MgZnSe₂ [P-4m2], Zr_{Mg}, an ordered alloy; r2SCAN+rVV10; QTAIM charge of the Zr atom with the defect in the +2 charge state: 2.02 e; QTAIM charge of the Zr atom with the defect in the +1 charge state: 1.74 e; QTAIM charge of the Zr atom with the defect in the 0 charge state: 1.42 e